Within optB86b-vdW, Co₂H₆SnZr (Amm2, #38) (spins ferromagnetic) (remark: doubtful: it includes the strain energy of another functional's geometry) is found to have a formation energy per atom of -0.08 eV/atom. AgBa₂Sb (Fm-3m, #225) was studied in LDA, where its V/N equals 33.0 Å³ per atom.